When ScAlN2 in R-3m is calculated with PW91, the hole mass (harmonic mean over directions) is 0.484 m_e.